| compound | space group | case | method | result |
|---|---|---|---|---|
| CdPd₂Mg | Fm3̄m | in the unit cell of MgPd₂Cu | optB88-vdW | density of electronic states g(E) within roughly 0.2 eV on either side of the Fermi level 0.374 states/eV per atom; average band velocity magnitude at E_F 8.269 10⁵ m/s |
| In₅AuBa | P4/mmm | - | GGA-PBEsol | density of electronic states g(E) within roughly 0.2 eV on either side of the Fermi level 0.447 states/eV per atom; isotropic shear modulus μ (Hill approximation) 22.15 GPa; Young's modulus (Voigt–Reuss–Hill average) 57.71 GPa; C11 86.89 GPa; C12 27.79 GPa; C13 32.01 GPa |
| Au₂YSi₂ | I4/mmm | - | vdW-DF3-opt2 | density of electronic states g(E) within roughly 0.2 eV on either side of the Fermi level 0.242 states/eV per atom |
| Mo₂TiTaP₄ | Pmm2 | - | GGA-PBEsol | density of electronic states g(E) within roughly 0.2 eV on either side of the Fermi level 0.344 states/eV per atom; isotropic shear modulus μ (Hill approximation) 134.3 GPa; Young's modulus (Voigt–Reuss–Hill average) 331.2 GPa; VRH Poisson's ratio 0.233; longitudinal sound velocity v_l (polycrystalline) 7.054 km s⁻¹; polycrystalline transverse sound velocity 4.163 km s⁻¹ |